bare Mo(110) versus dried amorphous SiO2, with strained, exposed Si and 1.4 free OH per nm², initial uptake of MoO2Cl2 after the inhibitor (dimethylamino)trimethylsilane (100 Pa; a full layer wherever it stays), precursor pressure at the surface 10 Pa
functional: transition-state theory on optB88-vdW//r2SCAN+rVV10 (no better than guessing on published processes)
remark: r2SCAN+rVV10 missed its lab check on sticking probabilities; first steps on ideal surfaces, not a film's selectivity; one patch of a glass that a learned potential made; the limits are for a further step that takes 1 s or no time; the slab has a lower form; this approach missed its lab check on selectivity; uptake on Mo(110) may be too high
lower limit of log10 of the uptake rate on Mo(110) over that on dried SiO2 (400 °C): 4.7
lower limit of log10 of the uptake rate on Mo(110) over that on dried SiO2 (550 °C): 4.6
upper limit of log10 of the uptake rate on Mo(110) over that on dried SiO2 (400 °C): 6.6
upper limit of log10 of the uptake rate on Mo(110) over that on dried SiO2 (550 °C): 8.5